First-principles data

r2SCAN on HSE06 geometries predicts that Ni at an interstitial site in m-hafnia (charge -1, spin 1/2, about C1 symmetry, nucleus: O with 4 Hf at 2.10 to 2.26 Å and 1 Ni at 2.14 Å, 2.14 Å from the atom with the most spin) (remark: this charge is never the stable one; in a test radical the isotropic part was over 25% off the all-electron value) has an isotropic hyperfine parameter a for ¹⁷O of -63.3 MHz and a ¹⁷O dipolar hyperfine coupling T (A∥ = a_iso + 2T) of -10.8 MHz.

PBEsol on HSE06 geometries predicts that a Zn dopant on a Si site in sinoite (disilicon dinitride oxide) (charge +1, spin 3/2, about C1 symmetry, nucleus: O with 2 Si at 1.61 to 1.64 Å, 3.57 Å from the atom with the most spin) (remark: not fully relaxed) has an isotropic hyperfine parameter a for ¹⁷O of -3.27 MHz, a ¹⁷O dipolar hyperfine coupling T (A∥ = a_iso + 2T) of -1.60 MHz, an e²qQ/h for ¹⁷O of -4.60 MHz and a net unpaired spin inside the atomic Voronoi polyhedron of 0.029 electrons.

HSE predicts that Cu on Ti's site in anatase TiO2 [I41/amd] (charge -1, spin 1, about D2d symmetry, nucleus: O with 2 Ti at 1.90 to 1.91 Å and 1 Cu at 1.99 Å, 1.99 Å from the atom with the most spin, mean of 2 alike) has an isotropic hyperfine parameter a for ¹⁷O of -25.6 MHz, a ¹⁷O dipolar hyperfine coupling T (A∥ = a_iso + 2T) of -14.8 MHz, an e²qQ/h for ¹⁷O of 3.39 MHz, an EFG asymmetry parameter η of 0.86, a net unpaired spin inside the atomic Voronoi polyhedron of 0.174 electrons and a N_s↑ − N_s↓ in the atom's PAW sphere of 0.007 electrons.

PBEsol on HSE06 geometries gives a Co dopant on a Ga site in InGaZnO4 (IGZO) [P2/m] (Ga and Zn ordered in rows, charge 0, spin 2, about Cs symmetry, nucleus: O with 1 Co at 1.91 Å, 2 Zn at 1.98 Å and 1 Ga at 2.10 Å, 1.91 Å from the atom with the most spin) an isotropic hyperfine parameter a for ¹⁷O of -14.2 MHz, a ¹⁷O dipolar hyperfine coupling T (A∥ = a_iso + 2T) of -4.08 MHz, an e²qQ/h for ¹⁷O of 2.58 MHz and a net unpaired spin inside the atomic Voronoi polyhedron of 0.195 electrons.

DD-PBE0 on HSE06 geometries gives a Mg dopant on an In site in bixbyite indium(III) oxide (charge +1, spin 1, on the In site with 6 O at a mean 2.19 Å, about C1 symmetry, nucleus: O with 1 Mg at 2.06 Å and 2 In at 2.26 to 2.28 Å, 3.08 Å from the atom with the most spin) (remark: a lower, rearranged state exists) an isotropic hyperfine parameter a for ¹⁷O of -24.0 MHz, a ¹⁷O dipolar hyperfine coupling T (A∥ = a_iso + 2T) of -51.7 MHz, an e²qQ/h for ¹⁷O of -11.6 MHz and a net unpaired spin inside the atomic Voronoi polyhedron of 0.690 electrons.

PBEsol on HSE06 geometries predicts that a Fe dopant on a Ga site in beta-gallium(III) oxide (charge +1, spin 2, on the Ga site with 6 O at a mean 2.00 Å, about C1 symmetry, nucleus: O with 1 Fe at 1.84 Å and 2 Ga at 1.90 to 2.06 Å, 1.84 Å from the atom with the most spin) (remark: the ground state is unsure) has an isotropic hyperfine parameter a for ¹⁷O of -6.56 MHz, a ¹⁷O dipolar hyperfine coupling T (A∥ = a_iso + 2T) of 3.32 MHz, an e²qQ/h for ¹⁷O of 4.73 MHz and a net unpaired spin inside the atomic Voronoi polyhedron of 0.146 electrons.

HSE gives the F-vacancy pair (F_{O}–V_{Al}) in corundum (aluminum oxide) (charge 0, spin 1, about C1 symmetry, nucleus: O with 4 Al at 1.86 to 2.07 Å, 2.29 Å from the atom with the most spin) an isotropic hyperfine parameter a for ¹⁷O of -17.2 MHz, a ¹⁷O dipolar hyperfine coupling T (A∥ = a_iso + 2T) of -12.3 MHz, an e²qQ/h for ¹⁷O of 3.42 MHz, an EFG asymmetry parameter η of 0.73, a net unpaired spin inside the atomic Voronoi polyhedron of 0.141 electrons and a N_s↑ − N_s↓ in the atom's PAW sphere of 0.005 electrons.

HSE gives the C-vacancy pair (C_{Si}–V_{O}) in alpha-quartz silicon dioxide (charge -1, spin 1/2, about C1 symmetry, nucleus: O with 1 C at 1.35 Å and 1 Si at 1.69 Å, 1.35 Å from the atom with the most spin) an isotropic hyperfine parameter a for ¹⁷O of -29.0 MHz, a ¹⁷O dipolar hyperfine coupling T (A∥ = a_iso + 2T) of -18.4 MHz, an e²qQ/h for ¹⁷O of -9.16 MHz, an EFG asymmetry parameter η of 0.30, a net unpaired spin inside the atomic Voronoi polyhedron of 0.098 electrons and a N_s↑ − N_s↓ in the atom's PAW sphere of 0.003 electrons.

PBEsol on HSE06 geometries gives H at an interstitial site in α-quartz germania (charge 0, spin 1/2, about C1 symmetry, nucleus: O with 2 Ge at 1.74 to 1.76 Å, 3.17 Å from the atom with the most spin) (remark: this charge is never the stable one) an isotropic hyperfine parameter a for ¹⁷O of -25.2 MHz, a ¹⁷O dipolar hyperfine coupling T (A∥ = a_iso + 2T) of -0.67 MHz, an e²qQ/h for ¹⁷O of -7.48 MHz and a net unpaired spin inside the atomic Voronoi polyhedron of 0.020 electrons.

r2SCAN on HSE06 geometries predicts that an O dopant on a P site in zinc-blende indium(III) phosphide (charge 0, spin 1/2, about Td symmetry, nucleus: O with 4 In at 2.30 to 2.32 Å, part of the defect and with the most spin) (remark: in a test radical the isotropic part was over 25% off the all-electron value) has an isotropic hyperfine parameter a for ¹⁷O of -318 MHz and a ¹⁷O dipolar hyperfine coupling T (A∥ = a_iso + 2T) of 0.00 MHz.

r2SCAN on HSE06 geometries predicts that C on O's site next to a vacancy of O in monoclinic ZrO2 [P21/c] (charge +1, spin 1/2, on the O site with 4 Zr at a mean 2.21 Å and the O site with 3 Zr at a mean 2.09 Å, about C1 symmetry, nucleus: O with 4 Zr at 2.14 to 2.34 Å, 2.67 Å from the atom with the most spin) (remark: this charge is never the stable one; in a test radical the isotropic part was over 25% off the all-electron value) has an isotropic hyperfine parameter a for ¹⁷O of -30.2 MHz and a ¹⁷O dipolar hyperfine coupling T (A∥ = a_iso + 2T) of -10.4 MHz.

r2SCAN on HSE06 geometries gives a Si vacancy in hafnon (hafnium orthosilicate) (charge -2, spin 1, about C2 symmetry, nucleus: O with 2 Hf at 1.93 to 1.98 Å, 2.58 Å from the atom with the most spin, mean of 2 alike) (remark: this charge is never the stable one; in a test radical the isotropic part was over 25% off the all-electron value) an isotropic hyperfine parameter a for ¹⁷O of -10.2 MHz and a ¹⁷O dipolar hyperfine coupling T (A∥ = a_iso + 2T) of -3.27 MHz.

HSE gives the vacancy-H pair (V_{O}–H_{i}) in ordered Hf0.5Zr0.5O2 [Pc] (polar orthorhombic phase, Hf and Zr in alternate (001) planes, charge -2, spin 1/2, on the O site with 1 Hf and 2 Zr at a mean 2.11 Å, about C1 symmetry, nucleus: O with 1 Hf at 2.09 Å and 2 Zr at 2.10 to 2.13 Å, 3.59 Å from the atom with the most spin) an isotropic hyperfine parameter a for ¹⁷O of -5.91 MHz, a ¹⁷O dipolar hyperfine coupling T (A∥ = a_iso + 2T) of -3.70 MHz, an e²qQ/h for ¹⁷O of 1.76 MHz, an EFG asymmetry parameter η of 0.75, a net unpaired spin inside the atomic Voronoi polyhedron of 0.041 electrons and a N_s↑ − N_s↓ in the atom's PAW sphere of 0.001 electrons.

PBEsol on HSE06 geometries gives the Cu-vacancy pair (Cu_{Zn}–V_{O}) in wurtzite zinc(II) oxide (charge +2, spin 1/2, about Cs symmetry, nucleus: O with 1 Cu at 1.89 Å and 3 Zn at 1.99 to 2.02 Å, 1.89 Å from the atom with the most spin) an isotropic hyperfine parameter a for ¹⁷O of -34.9 MHz, a ¹⁷O dipolar hyperfine coupling T (A∥ = a_iso + 2T) of -22.9 MHz, an e²qQ/h for ¹⁷O of -3.05 MHz and a net unpaired spin inside the atomic Voronoi polyhedron of 0.141 electrons.

r2SCAN on HSE06 geometries gives a Ti vacancy in tetragonal STO [I4/mcm] (charge -3, spin 1/2, about C1 symmetry, nucleus: O with 2 Ti at 1.90 to 2.06 Å and 3 Sr at 2.68 to 2.83 Å, 5.12 Å from the atom with the most spin) (remark: this charge is never the stable one; some of the distortion may be the host's own; in a test radical the isotropic part was over 25% off the all-electron value) an isotropic hyperfine parameter a for ¹⁷O of -5.16 MHz and a ¹⁷O dipolar hyperfine coupling T (A∥ = a_iso + 2T) of -4.41 MHz.